Computed values

formula; space group; system; theory; remark; CQ(⁹¹Zr) [MHz]
monoclinic ZrO₂; P2₁/c; complex formed by a C-on-O substitution and a Cl-on-O substitution (C_O–Cl_O), charge -2, spin 1/2, on the O site with 4 Zr at a mean 2.21 Å and the O site with 3 Zr at a mean 2.09 Å, about C1 symmetry, nucleus: Zr with 7 O at 2.06 to 2.28 Å, 3.11 Å from the atom with the most spin; PBEsol on HSE06 geometries; "not checked against measurements; the sign means little, as η is near 1"; 6.78